Cd3SnSeTe3 (space group R3m) by r²SCAN-L => density of states within about 0.2 eV of the Fermi level 0.155 states/eV per atom
CaS2 (space group Pna21) by DFT-r2SCAN (remark: doubtful: it includes the strain energy of another functional's geometry) => energy of formation -1.55 eV per atom
Rb4Mn2O5 (space group C2/c) by DFT-r2SCAN => net moment 0.73 μB per atom
CsNa2AgO2 (space group I4/mmm) by MS0 => mean electron mass 0.61 electron masses
Mg2Si3 (space group Pnnm) by PBEsol+D3(BJ) (remark: doubtful) => density of states within about 0.2 eV of the Fermi level 0.444 states/eV per atom
CrFe5In2 (space group I4/mmm) by DFT-PBEsol => lowest optical phonon at the zone centre (negative if imaginary) 97.89 cm⁻¹
BeCd2SSe2 (space group Imm2), in the unit cell of BeZn2SSe2 by DFT-HSE06 => calculated smallest direct gap 2.618 eV
MnAu2Sn (space group Fm-3m), -1.5% [111] uniaxial strain by MACE-MPA-0 (machine-learned potential) => volume 18.8 Å³ per atom
BaPb3 (space group R-3m), ε_biax = -1.6% in the (0001) plane by DFT-PBEsol => volume 31.7 Å³ per atom
Bi2Sb2Se3Te3 (space group R3m) by rev-vdW-DF2 => volume 30.8 Å³ per atom
SnTiF6 (space group Fm-3m) by DFT-HSE06 => onset of strong absorption (10 per μm) 5.509 eV, reflectance at 589 nm 5.672 %, refractive index at 589 nm 1.625, extinction coefficient at 589 nm 0.000, refractive index at 193 nm 1.497, extinction coefficient at 193 nm 1.035
LaY5Sc2O12 (space group P1), pressurized to 3 GPa by PET-MAD-S 1.6+D3(BJ) (machine-learned potential) => volume 14.1 Å³ per atom